Simulation summary

We ran HSE06@PBE on the (100) surface of CdBiS2Br (C2/m) (13.3 Å film) and found that its theoretical minimum direct energy gap is 1.784 eV.
Experiment gives SrTiO3 (perovskite) a band gap of 3.2 eV (n-type anode, band-gap light photon energy). When V substituting for Ti in SrTiO3 (P4/mmm) (under +1.5% of biaxial strain in the (001) plane, 25% V) is calculated with HSEsol (remark: doubtful), the theoretical largest spacing between adjacent energy levels near the Fermi level is 1.831 eV.
When gallium at the silicon position in Mg₂SiGeO₆ (R3) (1/4 substitution) is calculated with LDA, the theoretical largest spacing between adjacent energy levels near the Fermi level is 4.633 eV and the theoretical gap between the highest occupied and lowest unoccupied levels is 0.000 eV.
We ran PBE on a neutral phosphorus vacancy (site 4 of 5) in Ga₄AlP₅ (Cm) (30-atom supercell) and found that its mean outward NN displacement Δr around the defect is -0.151 Å and its maximum host-atom displacement is 0.431 Å.
We ran r2SCAN on MnFeNi₂ (I4̄m2) and found that its total magnetic moment per atom is 1.98 Bohr magnetons per atom.
When a (100)-oriented surface of RuCoNiCu (I4̄m2) (3.6 Å thick layer) is calculated with r2SCAN, the electron affinity χ is 4.73 eV.
When SnPt3S2Se6 (P3m1) is calculated with GFN1-xTB (tight binding), the density of electronic states g(E) within roughly 0.4 eV on either side of the Fermi level is 0.436 states/eV per atom.
We ran HSE06 on a 2D form of SiS₂ (P2₁/c) (number of layers: 3) and found that its valence band maximum below the vacuum level is 7.18 eV.
We ran HSE06@PBE on a (100)-oriented surface of HfZrO₄ (Pmmn) (7.2 Å thick layer) and found that its theoretical minimum direct energy gap is 5.505 eV.
We ran PBE on a neutral tungsten vacancy (site 2 of 4) in W₄SeTe₇ (Cm) (24 atoms per supercell, pure elements as reference) (remark: doubtful: it includes the strain energy of another functional's geometry) and found that its defect formation energy is 2.07 eV.
We ran PBEsol on a (001)-oriented surface of Ni₂Cu₃ (C2/m) (8.0 Å thick layer) (remark: doubtful: it includes the strain energy of another functional's geometry) and found that its E_surf is 2.64 J m-2.
Experiment gives Mg (P63/mmc) a mean surface energy of 0.79 J/m². When a (0001)-oriented surface of Mg (R3̄m) (20.8 Å thick layer) is calculated with PET-OMAD-S (machine-learned potential), the E_surf is 0.59 J m-2.
We ran AM05 on oxygen at the nitrogen position in Li₅NCl₂ (R3̄m) (1/4 substitution) (remark: doubtful) and found that its M_tot per cell is 0.474 μ_B and its maximum local spin moment is 0.006 μ_B.
We ran PBE on a (001) film of NbC (about 11 Å thick, with Sc for the outermost Nb) and found that its density of electronic states g(E) within roughly 0.2 eV on either side of the Fermi level is 0.358 states/eV per atom.
We ran PBE+D3(BJ) on Ga₂TeS (P6̄m2) (remark: doubtful) and found that its Voigt–Reuss–Hill shear modulus is 17.41 GPa, its Young's modulus (Voigt–Reuss–Hill average) is 43.90 GPa, its second-order elastic constant C11 is 78.58 GPa, its second-order elastic constant C12 is 32.70 GPa, its second-order elastic constant C13 is 12.01 GPa and its second-order elastic constant C33 is 35.19 GPa.
We ran PBEsol on In4SnPb3 (I-42m) and found that its ρ_calc is 8.812 g/cm3, its nearest-neighbor distance averaged over all atoms is 3.021 Å, its lattice parameter a is 8.414 Å, its cell length c is 6.387 Å, its mean nearest-neighbour (NN) distance of tin for a coordination number of 6 is 3.027 Å and its mean nearest-neighbour (NN) distance of lead for a coordination number of 6 is 3.164 Å.
We ran AM05 on lead at the platinum position (next to 5 Ge, 4 Ni and 1 Si) in Pt₂Ni₂SiGe₃ (Pm) (1/8 substitution) (remark: doubtful: it includes the strain energy of another functional's geometry) and found that its energy of substitution is 4.38 eV.
In the lab, CuI (F-43m) shows an electron affinity of 2.1 eV. When a 2D form of CuI (P3m1) (number of layers: 2) is calculated with HSE06, the electron affinity χ is 2.49 eV.
We ran PBEsol on a neutral C interstitial in Sn2Si4C3Ge3 (Pmm2) (24-atom cell, from the pure elements) and found that its defect formation energy is 1.79 eV.
When a neutral Li vacancy (13-fold site) in Li15Si4 (I-43d) (38-atom cell) is calculated with PBE+D4 (remark: doubtful), the density of electronic states g(E) within roughly 0.4 eV on either side of the Fermi level is 0.300 states/eV per atom.
When a (001)-oriented surface of rock-salt YO (9.6 Å thick layer) is calculated with PBE, the WF is 3.24 eV.
When Sb₄S₃Te₃ (Cm) is calculated with rev-vdW-DF2 (remark: doubtful: the gap is so narrow that the bands may be inverted), the effective mass of electrons is 0.20 m0.
When a sheet of Hf3TiS8 (P2/m) (2 layers) is calculated with r2SCAN+D3(BJ), the nearest-neighbor distance averaged over all atoms is 2.489 Å, the thickness between the outermost atoms is 8.791 Å and the mean interlayer d-spacing is 5.857 Å.
We ran PBE on a (010)-oriented surface of Hf₂WTiC₄ (C2/m) (7.9 Å thick layer) and found that its nearest-neighbor distance averaged over all atoms is 2.114 Å, its height difference between the highest and lowest nuclei in the film is 6.430 Å and its shortest nearest-neighbor distance is 2.014 Å.